DFT (r2SCAN) run on amorphous InGaZnO4 of low density (5.24 g/cm³), O atom (bonded to 1 In, 1 Ga and 1 Zn; 3.44 Å from the defect) at an O vacancy holding one H (charge -1; as H on metal; the missing O was bonded to 1 In, 1 Ga and 1 Zn; nearest metals Ga at 1.8 Å, Zn at 2.1 Å, In at 2.3 Å, Zn at 2.9 Å and Zn at 3.2 Å) (remark: not checked against measurements; a learned potential made the glass; it may ionize in a larger cell; metals trap two of the electrons, and in HSE06 such forms are almost never as stable as charge +1; without the cell's charged background, about 0.2 eV higher per unit of positive charge; with the core hole its sign may differ) finished: initial-state contribution to the O 1s binding energy shift from the average over O atoms in the defect-free film = 0.02 eV, O 1s BE shift (initial state only, same atom, defective minus pristine) = 0.12 eV